Simulation summary

formula & symmetry & case & method & result \\
\hline
Mo$_{2}$W$_{5}$ & Fmmm, No. 69 & +3% biaxial strain in the (001) plane, other dimensions held & PBE & density of states within about 0.2 eV of the Fermi energy 0.518 states/eV per atom; strain energy E$_{s}$ 55.98 meV per atom; mean in-plane stress σ$_{∥}$ (positive = tensile) 17.45 GPa \\
Zr$_{5}$C$_{2}$P$_{3}$ & R-3m, No. 166 & - & MACE-MPA-0 (machine-learned potential) & arithmetic mean of the Voigt and Reuss shear moduli 106.9 GPa; polycrystalline Young's modulus (Hill) 263.3 GPa; elastic stiffness constant C$_{11}$ 298.4 GPa; elastic stiffness constant C$_{12}$ 84.80 GPa; elastic stiffness constant C$_{13}$ 111.3 GPa; elastic stiffness constant C$_{33}$ 260.0 GPa \\
Pb$_{5}$Sb & R32, No. 155 & - & PBEsol & ρ 10.91 g/cc; mean nearest-neighbour distance 3.438 Å; cell length a 5.967 Å; unit cell dimension c 17.14 Å; mean distance d$_{avg}$ of the 12 nearest atoms from the Pb site 3.464 Å \\
titanium orthosilicate & P2, No. 3 & -0.8% uniaxial strain along [010] & rigid-ion Morse (force field) & cell volume per atom 15 A^3/atom \\